Simulation summary

Within r2SCAN, Sc₃Se₂S₂ (No. 12) is found to have an elastic constant (C44) of 43.5 GPa, an elastic constant (C55) of 42.7 GPa, an elastic constant (C66) of 55.3 GPa, an elastic constant (C15) of 7.7 GPa, an elastic constant (C25) of -5.6 GPa and an elastic constant (C35) of 17.6 GPa. Within r2SCAN, Y6GaSn2 (P-62m) is found to have an elastic constant (C11) of 119 GPa, an elastic constant (C12) of 35.0 GPa, an elastic constant (C13) of 39.9 GPa, an elastic constant (C33) of 90.8 GPa and an elastic constant (C44) of 46.5 GPa. AgTaO₂(SeO₃) (No. 57) was studied in r2SCAN, where its elastic constant (C11) equals 179 GPa, its elastic constant (C12) equals 41.3 GPa, its elastic constant (C13) equals 50.9 GPa, its elastic constant (C22) equals 110 GPa, its elastic constant (C23) equals 63.3 GPa and its elastic constant (C33) equals 190 GPa. Ca₃CuSn₃ (No. 12) was studied in r2SCAN, where its elastic constant (C46) equals 1.6 GPa. Within r²SCAN+rVV10, C₁₂H₁₉NO₄ (No. 4) is found to have an elastic constant (C44) of 11.3 GPa, an elastic constant (C55) of 8.8 GPa, an elastic constant (C66) of 8.9 GPa, an elastic constant (C15) of 2.0 GPa, an elastic constant (C25) of -0.5 GPa and an elastic constant (C35) of -2.8 GPa. C₉H₁₀O₃ (No. 4) was studied in r²SCAN+rVV10, where its elastic constant (C11) equals 25.9 GPa, its elastic constant (C12) equals 10.5 GPa, its elastic constant (C13) equals 9.9 GPa, its elastic constant (C22) equals 15.0 GPa, its elastic constant (C23) equals 7.4 GPa and its elastic constant (C33) equals 21.9 GPa. Within r2SCAN, Hf₃MoB₄ (No. 6) is found to have an elastic constant (C46) of 2.0 GPa. Sr₃Ag₄Sb₄ (No. 71) was studied in r²SCAN+rVV10, where its elastic constant (C44) equals 30.5 GPa, its elastic constant (C55) equals 25.6 GPa and its elastic constant (C66) equals 39.4 GPa. Cu₂AlSe₂S (No. 9) was studied in r2SCAN, where its elastic constant (C11) equals 117 GPa, its elastic constant (C12) equals 56.7 GPa, its elastic constant (C13) equals 52.9 GPa, its elastic constant (C22) equals 121 GPa, its elastic constant (C23) equals 51.2 GPa and its elastic constant (C33) equals 126 GPa. Sc₃AsTe (No. 11) was studied in r2SCAN, where its elastic constant (C46) equals 0.2 GPa. Ca₄Mn₂O₇ (No. 64) was studied in r²SCAN+U, where its elastic constant (C44) equals 73.2 GPa, its elastic constant (C55) equals 83.3 GPa and its elastic constant (C66) equals 76.6 GPa. Sr₂P₂TeO₉ (No. 2) was studied in r2SCAN, where its elastic constant (C11) equals 115 GPa, its elastic constant (C12) equals 26.0 GPa, its elastic constant (C13) equals 39.6 GPa, its elastic constant (C22) equals 135 GPa, its elastic constant (C23) equals 36.6 GPa and its elastic constant (C33) equals 88.0 GPa. Ca₂CrSbO₆ (No. 11) was studied in r²SCAN+U, where its elastic constant (C11) equals 275 GPa, its elastic constant (C12) equals 104 GPa, its elastic constant (C13) equals 126 GPa, its elastic constant (C22) equals 321 GPa, its elastic constant (C23) equals 102 GPa and its elastic constant (C33) equals 292 GPa. Sc₄Ga₃Ge (No. 25) was studied in r2SCAN, where its elastic constant (C44) equals 48.6 GPa, its elastic constant (C55) equals 48.6 GPa and its elastic constant (C66) equals 91.0 GPa. Rb2USi4O12 (P-1) was studied in r2SCAN, where its elastic constant (C44) equals 21.3 GPa, its elastic constant (C55) equals 32.3 GPa, its elastic constant (C66) equals 22.7 GPa, its elastic constant (C14) equals 0.1 GPa, its elastic constant (C15) equals -6.6 GPa and its elastic constant (C16) equals -9.1 GPa. RhPSe (No. 14) was studied in r2SCAN, where its elastic constant (C46) equals -20.7 GPa.